First-principles data

DFT-r2SCAN run on Mg2CdZnTe4 in Pmm2, neutral Zn_Te (next to 2 Cd and 2 Mg), supercell size: 32 atoms, reference: pure elements finished: ΔEf = 3.81 eV